Calculations on LaCo2In2B in P4/mmm with HSE06 (remark: doubtful) yield a min. optical phonon freq. at Γ (imag. as negative) of 71.84 1/cm.
Calculations on MgCN2 in P63/mmc with PET-MAD-S 1.6 (machine-learned potential) yield an average volume per atom of 10.9 Å^3/atom.
With r2SCAN, we obtain for Cu2Al2Se3Te in C2 a static dielectric constant ε_0 of 9.3.
With WC, we obtain for InSc in P4/mmm a density of states N(E) averaged over approximately E_F ± 0.2 eV of 1.006 states/eV per atom, a Drude ħω_p (rms average over x, y and z) of 3.829 eV, a basal-plane Drude plasma energy ħω_p of 3.827 eV, an ω_p ∥ c of 3.832 eV, a bulk resistivity × MFP, directional mean of 14.31 10⁻¹⁶ Ω m² and an in-plane ρ_0 × λ (⊥ c) of 14.68 10⁻¹⁶ Ω m².
Calculations on Sr2Mn2OTe2F2 in I4/mmm with r2SCAN yield an enthalpy of formation of -2.41 eV per atom.
Calculations on Ca2CoO3 in P-3m1 with LDA yield a total magnetic moment per atom of 0.50 μB per atom.
Calculations on YNi2Zn in P63/mmc with LAK yield a density of states N(E) averaged over approximately E_F ± 0.2 eV of 0.539 states/eV per atom.
With r2SCAN, we obtain for PdAu2AgIn in P3m1 (at the lattice parameters of CoAu2AgIn) a mean nearest-neighbour distance of 2.703 Å and a ⟨d_NN⟩ (Pd site, 11-fold coordination) of 2.850 Å.
Calculations on Ba2SrNa in F-43m with PBEsol yield a density of states N(E) averaged over approximately E_F ± 0.2 eV of 1.493 states/eV per atom, a G_VRH of 3.10 GPa, a Hill-averaged Young's modulus of 8.27 GPa, an elastic stiffness coefficient c11 of 9.52 GPa, an elastic stiffness coefficient c12 of 7.75 GPa and an elastic stiffness coefficient c44 of 6.66 GPa.
With EAM (force field), we obtain for TiPtAl in P63/mmc (-1.2% strain applied along the [11-20] axis) an energy relative to the unstrained structure of 0.681 meV/atom and a longitudinal stress in uniaxial tension (+) or compression (−) of -1.071 GPa.
Calculations on Ag2HgSiS2Se2 in C2 with PBEsol yield an elastic Debye temperature θ_D of 189.4 K.
With HSE06, we obtain for Ga3GeCN3 in Pm a calculated direct gap E_g,dir of 3.228 eV.